First-principles data

| formula | case | functional | result |
|---|---|---|---|
| atomic O on the Si-terminated tetragonal MoSi2(112) surface | 4.8 O/nm² adlayer (4 per cell), weakest-bound atom in its most stable position, in the presence of the other adatoms | rev-vdW-DF2 | height of O above the clean surface's top atoms 0.52 Å; distance from O to the nearest Si 1.73 Å; distance from O to the nearest other O of the layer 2.71 Å; Bader charge of O -1.54 e |
| subsurface interstitial O under the Al/Sc-terminated Al3Sc(111) surface | the most weakly bound atom of an adsorbed layer of 4.6 O atoms/nm² (4 per cell), with the others left on the surface, most stable site 2.15 to 4.3 Å deep | rev-vdW-DF2 | height of O above the clean surface's top atoms -3.15 Å; distance from O to the nearest Al 1.86 Å; distance from O to the nearest Sc 2.13 Å; distance from O to the nearest other O of the layer 5.01 Å; Bader charge of O -1.79 e |